Task: estimate the r²SCAN result for AgIn (P3m1, no. 156) (+1.6% uniaxial deformation along [0001], cell otherwise fixed) (remark: doubtful).
Answer: density of states N(E) averaged over approximately E_F ± 0.2 eV 0.312 states/eV per atom

Task: estimate the r²SCAN result for K2AuInI6 (P4/mmm) (remark: doubtful).
Answer: density of states N(E) averaged over approximately E_F ± 0.2 eV 0.102 states/eV per atom

Q: What does PBE give for In3AlSb3As (Pmmm, no. 47)?
A: The density of states N(E) averaged over approximately E_F ± 0.2 eV is 0.513 states/eV per atom.

Q: What does LDA give for TiCuInAl (P4mm, no. 99) (with the lattice vectors of MnCuInAl)?
A: The density of states N(E) averaged over approximately E_F ± 0.2 eV is 0.573 states/eV per atom and the Fermi velocity averaged over the Fermi surface is 3.269 10⁵ m/s.

Task: estimate the LDA result for cubic ReO3 (remark: doubtful).
Answer: density of states N(E) averaged over approximately E_F ± 0.2 eV 0.205 states/eV per atom

Task: estimate the RPBE result for β-tin Si (I41/amd, no. 141).
Answer: density of states N(E) averaged over approximately E_F ± 0.2 eV 0.351 states/eV per atom and Fermi velocity averaged over the Fermi surface 12.58 10⁵ m/s

Task: estimate the r²SCAN result for a nanosheet of TaWSe4 (with the lattice vectors of TaWS4).
Answer: density of states N(E) averaged over approximately E_F ± 0.2 eV 0.599 states/eV per atom

Q: What does r²SCAN give for LaPd2As2 (I4/mmm, no. 139)?
A: The density of states N(E) averaged over approximately E_F ± 0.2 eV is 0.300 states/eV per atom.

Q: What does rev-vdW-DF2 give for Zr2Ti2NbN5 (C2/m, no. 12) (under biaxial strain of -1% in the (001) plane)?
A: The density of states N(E) averaged over approximately E_F ± 0.2 eV is 0.392 states/eV per atom, the E_strain is 3.582 meV/atom and the mean in-plane stress σ_∥ (positive = tensile) is -5.403 GPa.

Q: What does TPSS give for HfNbCN (R3m, no. 160) (-1.5% axial strain in the [1-100] direction)?
A: The density of states N(E) averaged over approximately E_F ± 0.2 eV is 0.328 states/eV per atom and the Fermi velocity averaged over the Fermi surface is 6.729 10⁵ m/s.

Q: What does PBEsol give for BaFe2PAs (I4mm, no. 107) (under biaxial strain of +1.5% in the (110) plane)?
A: The density of states N(E) averaged over approximately E_F ± 0.2 eV is 0.579 states/eV per atom, the E_strain is 4.547 meV/atom and the mean in-plane stress σ_∥ (positive = tensile) is 2.666 GPa.

Task: estimate the LAK result for HfTiGe2 (Pmma, no. 51) (under biaxial strain of +0.75% in the (001) plane).
Answer: density of states N(E) averaged over approximately E_F ± 0.2 eV 0.448 states/eV per atom

Q: What does LDA give for TiIn3O6 (R3, no. 146) (+3.6% axial strain in the [11-20] direction)?
A: The density of states N(E) averaged over approximately E_F ± 0.2 eV is 0.359 states/eV per atom and the largest on-site spin moment is 0.000 μB.

Task: estimate the PBE result for PtSiCSn (P3m1, no. 156) (12 GPa).
Answer: density of states N(E) averaged over approximately E_F ± 0.2 eV 0.277 states/eV per atom

Q: What does r2SCAN+rVV10 give for SnSeTe (P3m1, no. 156)?
A: The density of states N(E) averaged over approximately E_F ± 0.2 eV is 0.367 states/eV per atom and the Fermi velocity averaged over the Fermi surface is 5.838 10⁵ m/s.

Q: What does PBE give for Pb2HgTe3 (Immm, no. 71) (remark: doubtful)?
A: The density of states N(E) averaged over approximately E_F ± 0.2 eV is 0.235 states/eV per atom.